First-principles data

## PbCsF₃ (R3̄, #148)
HSE06 results
energy of formation: -2.55 eV per atom